Calculated properties

crystal; case; method; result
diamond cubic elemental silicon; (As(Si)–S(Si)) defect complex, charge state 0, Cs symmetry, close to C3v; DFT (r2SCAN); "average S–Si bond length (3 bonds of the defect S, 64-site supercell, single k-point) 2.292 Å; total spin magnetic moment 1 Bohr magnetons"
4H-carborundum; (S(C)–Sc(Si)) defect complex, 4H polytype, charge state +1, C_3v symmetry; HSE06 at r²SCAN's lattice; average S–Si bond length over 3 bonds to the defect S 2.166 Å